Simulation summary

Within r²SCAN, substitutional C on an O site near the amorphous HfO2/amorphous InGa3Zn2O8 interface (0.1 angstroms inside the HfO2 (amorphous) from interface 1) (remark: one site in one model; a metastable level in HSE06; includes a wider rearrangement of the stack; its depth differs with its charge; the same calculation in HSE06 missed its lab check) is found to have a thermodynamic charge-state transition energy (+3/+2) measured from the valence band top of amorphous InGa3Zn2O8 of 1.62 eV. oxygen vacancy with incorporated nitrogen near the interface between amorphous Al2O3 and the amorphous InGa3Zn2O8 beneath it (0.8 angstroms inside the InGa3Zn2O8 (amorphous) from interface 2) was studied in TASK (remark: one site in one model; a metastable level in HSE06; the glass itself may hold the carrier; the passivant doesn't stay bonded at the defect; includes a wider rearrangement of the stack; an unsure charge correction; the same calculation in HSE06 missed its lab check), where its thermodynamic charge-state transition energy (+4/+3) measured from the valence band top of amorphous InGa3Zn2O8 equals 2.12 eV.